Calculated properties

NaCuIn$_{2}$S$_{4}$ (I-4, No. 82)
functional: HSE06
magnetization M: 0.00 μB/atom

Hg2Cd3TeSe4 (Imm2)
functional: QSGW
QSGW direct band gap: 1.01 eV

Ba$_{2}$Ca$_{3}$Mg$_{2}$ (Cmmm, No. 65)
functional: PBEsol
volume: 40.1 Å^3/atom

Cu$_{2}$ZnSiSeS$_{3}$ (Pc, No. 7), neutral Cu monovacancy (VCu)
functional: r2SCAN
change in net spin moment caused by a single vacancy: 0.00 Bohr magnetons

LiMnHfSe$_{4}$ (Imma, No. 74)
functional: r2SCAN
formation energy: -1.23 eV per atom

Y$_{4}$GeSe$_{3}$ (I4/mmm, No. 139)
functional: r2SCAN
incompressibility: 79 GPa

Cu2HgSnTe2S2 (C2), neutral Cu vacancy
functional: r2SCAN
change in net spin moment caused by a single vacancy: 0.00 Bohr magnetons

Ni2SbAsO6 (P-1)
functional: r2SCAN+U+rVV10, Reuss's bound at 300 K
r2SCAN+U Reuss bulk modulus B$_{R}$ at 300 K: 119.7 GPa

ZnZrN$_{2}$(211) surface (I4$_{1}$/amd, No. 141)
functional: r2SCAN
γ$_{surf}$: 1.34 J/m²

La$_{2}$HgO$_{2}$S$_{2}$(401) surface (C2/m, No. 12)
functional: r2SCAN
γ$_{surf}$: 0.59 J/m²

Nb$_{4}$GaAlC$_{2}$ (P-6m2, No. 187), neutral Ga monovacancy (VGa)
functional: r2SCAN
change in net spin moment caused by a single vacancy: 0.00 Bohr magnetons

Fe$_{9}$Co$_{7}$ (Pm-3m, No. 221)
functional: r2SCAN
RMS Fermi velocity v$_{F}$,rms: 9.35 10⁵ m/s
unscreened plasma frequency along a: 6.38 eV
Drude plasma frequency for E ∥ b: 6.38 eV
ω$_{p}$ (E ∥ c): 6.38 eV

KAgSn$_{3}$(105) surface (I4mm, No. 107)
functional: r2SCAN+rVV10
γ$_{surf}$: 0.61 J/m²

C$_{2}$N$_{2}$SeS$_{2}$ (Pnma, No. 62)
functional: HSE06
calculated band gap: 3.15 eV

Ca$_{3}$Ga$_{3}$N$_{5}$ (P-1, No. 2)
functional: derived from HSE06, and from the study of doping limits (r2SCAN, against HSE06's band edges)
Fermi energy range ΔE$_{F}$ between the two doping limits: 1.82 eV

K$_{2}$Ca(SeO$_{3}$)$_{2}$ (R-3m, No. 166)
functional: r2SCAN+rVV10
incompressibility: 48 GPa